DFT results

TiMoP (P$\bar{6}$2m)
functional: r²SCAN
unscreened intraband plasma energy: 2.54 eV
lowest unscreened intraband plasma energy over electric-field directions: 2.12 eV
lowest-energy plasmon: 22.04 eV
solar absorptivity of the opaque material: 44 %
T$_{vis}$ of a 10 nm film: 13 %
spectral extent of optical hyperbolicity: 0.00 eV

CaPd$_{2}$SiAs (I4mm)
functional: r²SCAN
stiffness matrix element C$_{11}$: 165 GPa
stiffness matrix element C$_{12}$: 54.6 GPa
stiffness matrix element C$_{13}$: 94.8 GPa
stiffness matrix element C$_{33}$: 166 GPa
stiffness matrix element C$_{44}$: 46.4 GPa
stiffness matrix element C$_{66}$: 19.7 GPa

Y$_{3}$CuZn$_{3}$ (C2/m)
functional: r²SCAN
stiffness matrix element C$_{46}$: 3.2 GPa

CaPtH6 (R-3m)
functional: r²SCAN
effective hole mass parallel to the ab plane: 0.51 m_e
hole mass parallel to the c-axis: 0.44 m_e

Zr8C3Bi2N3 (P-3m1)
functional: r²SCAN
D(E$_{F}$) with spin-orbit interaction: 0.37 per eV per atom

In$_{2}$TeSe$_{4}$ (I4/m)
functional: r²SCAN+rVV10
stiffness matrix element C$_{11}$: 51.6 GPa
stiffness matrix element C$_{12}$: 3.1 GPa
stiffness matrix element C$_{13}$: 11.3 GPa
stiffness matrix element C$_{33}$: 80.0 GPa
stiffness matrix element C$_{44}$: 13.1 GPa
stiffness matrix element C$_{66}$: 17.0 GPa

PuBr$_{2}$Cl$_{2}$ (Cmmm)
functional: r²SCAN+rVV10
magnetic moment on the plutonium atom: 3.91 μ_B
magnetic moment on the bromine atom: -0.05 μ_B
magnetic moment on the chlorine atom: -0.08 μ_B

NaAgZr$_{2}$F$_{11}$ (P$\bar{1}$)
functional: r²SCAN shifted to the HSE06 gap
principal refractive index at 589 nm (56° from b): 1.48
principal refractive index at 589 nm (39° from b): 1.55
refractive index for 589 nm light polarised at an angle of 37° to the a-axis: 1.58

RbNpO2(CO3) (Pmn21)
functional: r²SCAN
m*$_{h}$,b: 6.9 m_e
hole effective mass along the a axis: 9.9 m_e

TaCoIrPt (Pmmm)
functional: r²SCAN
net spin moment: 0.00 Bohr magnetons per atom

ScNi4Bi (F-43m)
functional: r²SCAN
magnetic moment on the scandium atom: -0.07 μ_B
magnetic moment on the nickel atom: 0.31 μ_B

BaZn(CO$_{3}$)F$_{2}$ (P6$_{3}$/m)
functional: HSE
computed minimum direct band gap: 7.20 eV
computed band-gap energy (incl. SOC): 7.15 eV